At the HSE06 level, C3Si [P-4m2] (+1% biaxial strain in the (001) plane) shows a calculated band-gap energy of 2.42 eV.
According to PBEsol, Fe4Co2PtNi [Amm2] has a calculated band-gap energy of 0.00 eV.
At the r²SCAN+rVV10 level, TaWSe2Te2 [P-6m2] (+1.5% (0001) biaxial strain) shows a calculated band-gap energy of 0.00 eV.
At the HSE06@PBE level, Mg4H7F [Amm2] (-1% [010] uniaxial strain) shows a calculated band-gap energy of 5.07 eV.
According to AM05, ZrTi4N5 [Immm] (at 1.5 GPa) has a calculated band-gap energy of 0.00 eV.
According to r²SCAN+D4, Al4SbN3 [Cm] has a calculated band-gap energy of 0.00 eV.
At the r²SCAN0 level, Ga2AlAs3 [P-4m2] (+4.5% (110) biaxial strain) shows a calculated band-gap energy of 1.94 eV.
According to HSE06, LaYCr2O6 [R3] (at 5 GPa) has a calculated band-gap energy of 4.49 eV.